SrGa2Se2S2 (space group Cccm), at 600 kelvin by r²SCAN+rVV10 → median speed of heat-carrying phonons along the lowest-κ direction 1.6 km s⁻¹, median lifetime of heat-carrying phonons along the direction of lowest thermal conductivity 8.5 ps